Computed values

We ran DFT (r2SCAN) on the (0001) surface plane of rhombohedral Rb4Au7Sn2 (R-3m) (Rb-terminated, with Sn beneath) and found that its vertical relaxation of surface rubidium (negative towards the centre of the slab) is -0.03 Å.